Computed values

Co2Si-type Ni2Ge by DFT-r2SCAN → lowest E_f (antisite pair) 2.20 eV
In9Sb8N (P1) by DFT-r2SCAN → lowest E_f (antisite pair) 1.15 eV
Ca2Ni7 (R-3m) by DFT-r2SCAN → lowest E_f (antisite pair) 2.45 eV
Ca2MgP2 (Cmc21), elements: metals by DFT-r2SCAN → lowest E_f (antisite pair) 1.52 eV
CuGe2As3 (Cc) by DFT-r2SCAN → lowest E_f (antisite pair) 0.79 eV
Sc2Ni2In (P4/mbm) by DFT-r2SCAN → lowest E_f (antisite pair) 1.55 eV
Tl2Hg5Te8 (I-4m2) by r2SCAN+rVV10 → lowest E_f (antisite pair) 0.03 eV
SrYCuS3 (Pnma), elements: metals by DFT-HSE06 → lowest E_f (antisite pair) 1.48 eV
Mn6Co5Ga (Cmmm) by DFT-r2SCAN → lowest E_f (antisite pair) -0.28 eV
Sm2RhGe3 (P63/mmc), elements: metals by DFT-r2SCAN → lowest E_f (antisite pair) 1.11 eV
Zr3CuS (Cmcm) by DFT-r2SCAN → lowest E_f (antisite pair) 2.15 eV
BaPdAl4 (Pmma), elements: metals by DFT-r2SCAN → lowest E_f (antisite pair) 0.91 eV
kesterite Ag2ZnGeS4 (I-4) by r2SCAN+rVV10 → lowest E_f (antisite pair) 0.57 eV
Mn2Ni (Immm), elements: metals by DFT-r2SCAN → lowest E_f (antisite pair) 0.83 eV
Ag2Ga2Te3S (C2) by r2SCAN+rVV10 → lowest E_f (antisite pair) 1.13 eV
Ac3SnSe2 (C2/c) by r2SCAN+rVV10 → lowest E_f (antisite pair) 7.80 eV